Computed values

Formula & Symmetry & Functional & Remark & Result \\
\hline
orthorhombic B4CrSm & Pbam & DFT (r2SCAN) & - & electric field gradient (EFG) Vzz at chromium nuclei 2.53 ×10²¹ V/m²; EFG asymmetry parameter η at the Cr site 0.45; size of the Cr NMR quadrupolar coupling CQ 9.18 MHz; highest pure quadrupole resonance frequency of chromium 4.74 MHz \\
orthorhombic Ca3ScTe4 & Cmmm & r²SCAN+rVV10 & - & ρλ along the worst axis 41.0 ×10⁻¹⁶ Ω m²; charge-current spin polarization Pj 2 % \\
orthorhombic La2NiSi & Amm2 & DFT (r2SCAN) & - & bare plasma frequency ωpl 2.13 eV; Fermi velocity vF (rms) 2.37 ×10⁵ m/s; ρ·λ 31.3 ×10⁻¹⁶ Ω m²; lowest Drude plasma frequency 1.83 eV; maximum plasma frequency 2.48 eV; electrical resistivity times electron mean free path (ρ·λ) for transport along the best axis 20.8 ×10⁻¹⁶ Ω m² \\
monoclinic Na2O3Zn2 & P21/c & DFT (r2SCAN) & - & E_hull 6 meV atom⁻¹; energy of cohesion 3.52 eV per atom; ρ_calc 4.20 g/cm³ \\
Pd3Bi & Pmmn & DFT (r2SCAN) & metallic, and in good metals electrons carry most of the heat & B/G ratio 5.59; longitudinal wave speed cL 3.66 km s⁻¹; transverse speed of sound 1.39 km s⁻¹; Debye sound velocity vD 1.58 km s⁻¹; Debye temperature 182 K; minimum lattice thermal conductivity κ_min 0.54 W/m-K \\
HoIrSn & P-62m & DFT (r2SCAN) & - & perceptual lightness L* 72; a* value 0.00; CIE b* -5; CIE 1976 a,b chroma 5 \\
orthorhombic Ag2F5Y & Pnma & DFT (r2SCAN) & - & me* (DOS) 0.51 m_e; Nc at room temperature 9.2e+18 per cm³; splitting between the lowest and second-lowest conduction bands 1.46 eV; hole effective mass 7.2 m_e; hole density-of-states effective mass 14 m_e; VB effective density of states at room temperature 1.2e+21 per cm³ \\
RbBe2AlF8 & R-3m & DFT (r2SCAN) & - & E_hull 23 meV atom⁻¹; energy of cohesion 5.14 eV per atom; ρ_calc 2.75 g/cm³ \\